Calculated properties

Y5Ru3 in P63/mcm | DFT-PBEsol | net spin moment: 0.00 Bohr magnetons per atom
TlPd2GaSe4 in P4/nmm | DFT-HSE06 | computed band gap Eg: 0.65 eV
Rb7SrCe3GdS12 in P2 | r2SCAN+rVV10 | bulk modulus B0: 39 GPa
B2 ZrZn | DFT-r2SCAN | net spin moment: 0.00 Bohr magnetons per atom